FrAuSe [Cmcm] by MS1 => formation energy -0.8 eV per atom
Na3ZnF6 [R3] by HSE06 => formation energy -2.3 eV per atom
ThCr2Si2-type SrCo2Si2 [I4/mmm] by r2SCAN => formation energy -0.5 eV per atom
MgAg2SiTe4 [I-4] by LDA => formation energy -0.2 eV per atom
ZnPb2HgS4 [P-42m] by PET-OMat-S (machine-learned potential) => formation energy -0.4 eV per atom
CsRbInBr5 [Pmmm] by SevenNet-l3i5 (machine-learned potential) => formation energy -1.4 eV per atom
Cs2SrZnBr6 [Fm-3m] by MS0 => formation energy -1.8 eV per atom
Zr4W [I4/m] by HSE06 => formation energy 0.1 eV per atom